Sc4P3Bi (Pm-3m); SOGGA11; lowest zone-center optical phonon frequency (negative if imaginary): 69.88 cm⁻¹
PuRh3 (Pm-3m), +2.4% biaxial strain in the (111) plane; PET-OMat-S (machine-learned potential); lowest zone-center optical phonon frequency (negative if imaginary): 92.50 cm⁻¹
UNi2P2O10 (P-1); r2SCAN; lowest zone-center optical phonon frequency (negative if imaginary): 75.60 cm⁻¹
InAl3N2Sb2 (Cmm2); PET-OMAD-S (machine-learned potential); lowest zone-center optical phonon frequency (negative if imaginary): 66.20 cm⁻¹
Ge2Sn2SeTe3 (C2/m); MACE-MPA-0 (machine-learned potential); lowest zone-center optical phonon frequency (negative if imaginary): -61.18 cm⁻¹
TaRh (R-3m); PBEsol; lowest zone-center optical phonon frequency (negative if imaginary): 79.47 cm⁻¹
Ag6In2SnSb (P-6m2); SevenNet-0 (machine-learned potential); lowest zone-center optical phonon frequency (negative if imaginary): -28.27 cm⁻¹
Na3BrI2 (Imm2); PET-OMAD-S (machine-learned potential); lowest zone-center optical phonon frequency (negative if imaginary): 23.74 cm⁻¹
Li4NI (P4/nmm); rev-vdW-DF2; lowest zone-center optical phonon frequency (negative if imaginary): -208.4 cm⁻¹
CdAlInS2Te2 (C2); PET-OMat-S (machine-learned potential); lowest zone-center optical phonon frequency (negative if imaginary): 47.56 cm⁻¹
TiCo8 (I4/mmm); MEAM (force field); lowest zone-center optical phonon frequency (negative if imaginary): 138.9 cm⁻¹
Ba2LiAg3Al4 (P-4m2); PET-OMat-S (machine-learned potential); lowest zone-center optical phonon frequency (negative if imaginary): 39.60 cm⁻¹